Calculations on a Zn atom (bonded to 3 O at 1.84 to 2.07 Å and 1 N at 1.92 Å; bonded to the added N; 1.9 Å into the amorphous In3GaZn2O8 from the interface) at N on O's site with added H (charge +3; spin moment 1 μB; 1.8 Å into the amorphous In3GaZn2O8 from the interface) in a stack of a-HfO₂ on a-In₃GaZn₂O₈ with PBEsol ΔSCF on HSE06 geometries (remark: atoms' shifts narrowly missed their lab check; one small model of the interface; includes a wider rearrangement of the stack; atoms move off their sites; a lower structure may be missing) yield a contribution of initial-state effects to the zinc 2p XPS shift compared with the same atom without the defect of 0.85 eV and a core-hole screening contribution to the Zn 2p shift with respect to the same atom in the absence of the defect of -0.45 eV.